## KScSn2O6 (potassium scandium tin oxide) (Amm2), at 16 GPa
PBE0 results
computed smallest direct gap: 6.014 eV

## CdZnTe2 (R3m)
HSE06@PBE results
computed smallest direct gap: 1.705 eV